First-principles data

Formula  Symmetry  Functional  Result
monoclinic Zr3Pd7  No. 12  r²SCAN  minimum Zr–Pd interatomic distance 2.76 Å; shortest Pd–Pd bond length 2.83 Å
C12H24CoN18O10  P-1  r²SCAN+rVV10  minimum O–H interatomic distance 0.97 Å; minimum N–H interatomic distance 1.04 Å; minimum C–N interatomic distance 1.16 Å; minimum Co–N interatomic distance 2.03 Å
monoclinic BaLaF5  No. 15  r²SCAN  minimum La–F interatomic distance 2.40 Å; minimum Ba–F interatomic distance 2.70 Å
AlSe  R3m  r²SCAN+rVV10  minimum Al–Se interatomic distance 2.45 Å
monoclinic Mg12In5Ga2  No. 12  r²SCAN  minimum Mg–Ga interatomic distance 2.85 Å; minimum Mg–In interatomic distance 2.94 Å
monoclinic Y2Sc4C3S3  No. 15  r²SCAN  minimum Sc–C interatomic distance 2.31 Å; minimum Y–C interatomic distance 2.44 Å; minimum Sc–S interatomic distance 2.71 Å
monoclinic V2TeSe3  No. 6  r²SCAN+rVV10  minimum V–Se interatomic distance 2.45 Å; minimum V–Te interatomic distance 2.77 Å
FeNb3Se8S2  Pm  r²SCAN+rVV10  minimum Nb–S interatomic distance 2.33 Å; shortest Se–Se bond length 2.36 Å; minimum Fe–S interatomic distance 2.37 Å; minimum Fe–Se interatomic distance 2.60 Å; minimum Nb–Se interatomic distance 2.63 Å
YNi2PaO6  P21/c  r²SCAN+U  minimum Ni–O interatomic distance 1.97 Å; minimum Pa–O interatomic distance 2.13 Å; minimum Y–O interatomic distance 2.22 Å
Lu3CdN  Pm-3m  r²SCAN  minimum Lu–N interatomic distance 2.33 Å; minimum Lu–Cd interatomic distance 3.30 Å
monoclinic K3Ba2PuO6  No. 12  r²SCAN+U  minimum Pu–O interatomic distance 2.17 Å; minimum Ba–O interatomic distance 2.68 Å; minimum K–O interatomic distance 2.71 Å
orthorhombic Y3Pd2Ge3  No. 63  r²SCAN  minimum Pd–Ge interatomic distance 2.52 Å; minimum Y–Ge interatomic distance 3.03 Å